Compound  Space group  Case  Method  Remark  Result  experiment
Ca2Cu8Sb3As  Amm2  -  r2SCAN  -  formation energy per atom -0.30 eV atom⁻¹  -
Cs3K2AuAs2  R-3m  (11-20) surface, 6.0 Å film  r2SCAN  doubtful: the result may have an error that comes from the set-up or the analysis  EA 1.40 eV  -
hexagonal Mn3Ge  -  -  r2SCAN  -  density of states N(E) averaged over approximately EF ± 0.4 eV 0.708 states/eV per atom; spin polarization near EF -30.12 %; highest spin moment of any atom 3.504 Bohr magnetons  ordered moment 2 μB (hexagonal, for Mn, neutron diffraction)
Ga2TeSe  -  neutral point defect V_Se in a sheet, 32-atom supercell  r²SCAN+D3(BJ)  -  EA 4.53 eV  -
Mg2Ga  P-62m  -  r2SCAN  -  cell length a 7.763 Å; cell length c 3.391 Å; calculated density 3.331 g/cm3; average nearest-neighbor distance 2.833 Å; shortest interatomic distance d_min 2.749 Å  Mg2Ga (P-62c): density 3.25 g/cm³ (single crystal, X-ray density)
powellite (calcium molybdate)  -  -  PBEsol  -  elastic tensor component C44 34.03 GPa; VRH Poisson's ratio 0.301; polycrystalline longitudinal elastic wave velocity vl 5.522 km s⁻¹; S-wave velocity of the polycrystalline material 2.944 km s⁻¹; elastic-constant Debye temperature TD 419.1 K  C44 36.8 GPa (powellite, single crystal, 298 K), Poisson's ratio 0.29, longitudinal speed of sound 5.601 km/s (tetragonal, single crystal, 298 K, Hill average of single-crystal constants, adiabatic, ultrasonic pulse), transverse speed of sound 3.06 km/s (293 K, Hill average from single-crystal elastic constants), Debye temperature 432.8 K (298 K, from elastic constants, Hill average from single-crystal elastic constants, ultrasonic pulse)
Fe5Co3Pt8  Pm  neutral point defect Co_Fe (site 4 of 5), 32-atom supercell  HSEsol  -  density of states N(E) averaged over approximately EF ± 0.4 eV 0.320 states/eV per atom; spin polarization near EF -30.93 %; total magnetic moment per cell 50.74 Bohr magnetons; highest spin moment of any atom 3.565 Bohr magnetons  -
NiSeS  R-3m  2D form, 1-layer slab  r²SCAN+rVV10  -  cleavage energy 0.48 J m⁻²  -
(110) SrSnS2 surface  P2_1/m  d_slab = 8.8 Å  HISS  -  ionization potential (IP) 4.01 eV  -
(010) GaAl2B2N5 surface  Imm2  d_slab = 21.4 Å  sX-LDA  -  computed Eg (direct) 2.822 eV  -
monoclinic GeO2  P21/c  (001) surface, 7.0 Å film  HSE06  -  EA 4.76 eV  -
Ba4Au2AsP  P2/m  -  HSE06  -  computed widest band gap in the vicinity of the Fermi level 1.193 eV; computed electronic gap between occupied and empty levels 1.193 eV  -